At the LAK on r2SCAN geometries level, InGaZnO4 (R3m) doped with zirconium to 4.9×10²⁰ atoms/cm³ (4% of the indium sites) (Ga/Zn layer-ordered crystal, periodic neutral dopants, pristine r2SCAN cell, no SOC) (remark: not checked against measurements) shows a rigid-band Fermi level above the CBM of the pristine host at the same electron density of 0.762 eV and a N(EF) of the undoped host with rigid bands filled to the same electron concentration of 1.2e+21 per eV per cm³.
At the LAK on r2SCAN geometries level, Cl-substituted CdTe (F-43m, 6.25% Cl occupancy on the Te site, 9.0×10²⁰ cm⁻³) (neutral dopants in a periodic supercell, lattice constants fixed at the undoped r2SCAN+rVV10 values, without SOC) (remark: not checked against measurements; the sampled k-points may miss some valleys) shows an EF − EC (undoped host with the same number of electrons in jellium) of 1.094 eV.
At the TASK on r2SCAN geometries level, InGaZnO4 (R3m) with Sc on 11.1% of the Zn sites (1.4×10²¹ cm⁻³) (crystal with Ga and Zn in separate layers, periodic array of neutral dopants, at the undoped r2SCAN lattice, no spin-orbit coupling) (remark: not checked against measurements) shows a rigid-band Fermi level above the CBM of the pristine host at the same electron density of 1.249 eV and a N(EF) of the undoped host with rigid bands filled to the same electron concentration of 2.1e+21 per eV per cm³.
According to LAK on r2SCAN geometries, InGaZnO4 (R3m) doped with tantalum to 4.9×10²⁰ atoms/cm³ (4% of the gallium sites) (Ga/Zn layer-ordered crystal, periodic neutral dopants, pristine r2SCAN cell, no SOC) (remark: not checked against measurements) has a rigid-band Fermi level above the CBM of the pristine host at the same electron density of 1.107 eV and a N(EF) of the undoped host with rigid bands filled to the same electron concentration of 1.7e+21 per eV per cm³.
At the TASK on r2SCAN geometries level, In:CdSe in the wurtzite (P6₃mc) structure at [In] = 2.4×10²⁰ cm⁻³, i.e. 1.39% of the Cd sites (neutral dopants in a periodic supercell, lattice constants fixed at the undoped r2SCAN+rVV10 values, without SOC) (remark: not checked against measurements) shows a rigid-band Fermi level above the CBM of the pristine host at the same electron density of 0.683 eV and a N(EF) of the undoped host with rigid bands filled to the same electron concentration of 7.1e+20 per eV per cm³.
According to HSE06 on r2SCAN geometries, heavily silicon-doped BAs (F-43m, 2.3×10²¹ dopant atoms/cm³ on 6.25% of the boron sites) (periodic charge-neutral doping, pristine r2SCAN lattice constants, SOC not included) (remark: not checked against measurements) has an EF − EC (undoped host with the same number of electrons in jellium) of 0.459 eV.
According to TASK on r2SCAN geometries, Al-substituted ZnTe (F-43m, 1.56% Al occupancy on the Zn site, 2.8×10²⁰ cm⁻³) (neutral dopants in a periodic supercell, lattice constants fixed at the undoped r2SCAN+rVV10 values, without SOC) (remark: not checked against measurements) has a rigid-band Fermi level above the CBM of the pristine host at the same electron density of 0.389 eV and a N(EF) of the undoped host with rigid bands filled to the same electron concentration of 2.8e+21 per eV per cm³.